Ir2VZn (space group P4/mmm) / PET-MAD-S 1.6 (machine-learned potential) / lowest optical phonon frequency at Γ (imaginary shown as negative) 85.30 1/cm
BiClO2Sn (space group I4mm) / r2SCAN+rVV10 / lowest optical phonon frequency at Γ (imaginary shown as negative) 90.62 1/cm / κ_l,avg (300 K) 5.604 W m-1 K-1 / in-plane (⊥ c) lattice thermal conductivity at 300 K 7.828 W m-1 K-1 / lattice thermal conductivity κ_L along c at 300 K 1.157 W m-1 K-1 / lattice thermal conductivity (κ_xx + κ_yy + κ_zz)/3 at 300 K with one isotope per element 5.646 W m-1 K-1
Ag2O7P2 (space group C2/m) / MACE-MPA-0 (machine-learned potential) / lowest optical phonon frequency at Γ (imaginary shown as negative) 19.03 1/cm
CdHg5S4Te2 (space group P3m1), +1% uniaxial strain along [11-20] / Stillinger-Weber (force field) / lowest optical phonon frequency at Γ (imaginary shown as negative) 23.35 1/cm
hexagonal perovskite BaNiO3, -1.5% biaxial strain in the (10-10) plane / DFT-r2SCAN / lowest optical phonon frequency at Γ (imaginary shown as negative) 51.25 1/cm / ⟨ε_∞⟩ 5.575 / polarization-averaged long-wavelength refractive index 2.361
La2NiZn (space group Amm2), at 1.5 GPa / PET-OMat-S (machine-learned potential) / lowest optical phonon frequency at Γ (imaginary shown as negative) 54.25 1/cm
BaGeSnZn2 (space group Imm2) / DFT-PBEsol / lowest optical phonon frequency at Γ (imaginary shown as negative) 14.97 1/cm
Ti3InN (space group Pm-3m) / DFT-r2SCAN / lowest optical phonon frequency at Γ (imaginary shown as negative) 171.6 1/cm